{"compound": "cubic In2OSc6", "space_group": "Fm-3m, no. 225", "method": "r2SCAN meta-GGA", "maximum atomic magnetic moment μ_max [Bohr magnetons]": 0.30, "saturation magnetization [T]": 0.24, "spin polarization ratio at the Fermi energy (absolute value) [%]": 74, "magnetic energy difference ΔE = E_other − EFM (lowest-energy other order) [meV per magnetic atom]": 18}
{"compound": "cubic Fe6HP2", "space_group": "Fm-3m, no. 225", "method": "r2SCAN meta-GGA", "maximum atomic magnetic moment μ_max [Bohr magnetons]": 2.59, "saturation magnetization [T]": 2.04, "spin polarization ratio at the Fermi energy (absolute value) [%]": 39, "magnetic energy difference ΔE = E_other − EFM (lowest-energy other order) [meV per magnetic atom]": 64}
{"compound": "trigonal CHfTa", "space_group": "P3m1, no. 156", "method": "r2SCAN meta-GGA", "remark": "the magnetic order is undecided", "maximum atomic magnetic moment μ_max [Bohr magnetons]": 0.06, "saturation magnetization [T]": 0.09, "spin polarization ratio at the Fermi energy (absolute value) [%]": 26}
{"compound": "trigonal Cr3Mn3S8SbVZn2", "space_group": "P31m, no. 157", "method": "r2SCAN meta-GGA", "remark": "the magnetic order is undecided", "maximum atomic magnetic moment μ_max [Bohr magnetons]": 4.25, "saturation magnetization [T]": 0.00, "spin polarization ratio at the Fermi energy (absolute value) [%]": 0.00, "magnetic energy difference ΔE = E_other − EFM (lowest-energy other order) [meV per magnetic atom]": -30.5}
{"compound": "trigonal C2Ta2TiV", "space_group": "P3m1, no. 156", "method": "r2SCAN meta-GGA", "remark": "the magnetic order is undecided", "maximum atomic magnetic moment μ_max [Bohr magnetons]": 0.08, "saturation magnetization [T]": 0.05, "spin polarization ratio at the Fermi energy (absolute value) [%]": 10, "magnetic energy difference ΔE = E_other − EFM (lowest-energy other order) [meV per magnetic atom]": 3}
{"compound": "tetragonal CoTi2W", "space_group": "P4/mmm, no. 123", "method": "r2SCAN meta-GGA", "remark": "the magnetic order is undecided", "maximum atomic magnetic moment μ_max [Bohr magnetons]": 1.23, "saturation magnetization [T]": 0.00, "spin polarization ratio at the Fermi energy (absolute value) [%]": 0.00, "magnetic energy difference ΔE = E_other − EFM (lowest-energy other order) [meV per magnetic atom]": -4}
{"compound": "cubic Fe5MnRh2", "space_group": "Pn-3m, no. 224", "method": "r2SCAN meta-GGA", "maximum atomic magnetic moment μ_max [Bohr magnetons]": 3.64, "saturation magnetization [T]": 2.26, "spin polarization ratio at the Fermi energy (absolute value) [%]": 62, "magnetic energy difference ΔE = E_other − EFM (lowest-energy other order) [meV per magnetic atom]": 18}
{"compound": "tetragonal AlFeKNaO4", "space_group": "P4_1, no. 76", "method": "r²SCAN+U", "maximum atomic magnetic moment μ_max [Bohr magnetons]": 3.73, "saturation magnetization [T]": 0.00, "magnetic energy difference ΔE = E_other − EFM (lowest-energy other order) [meV per magnetic atom]": -157.2}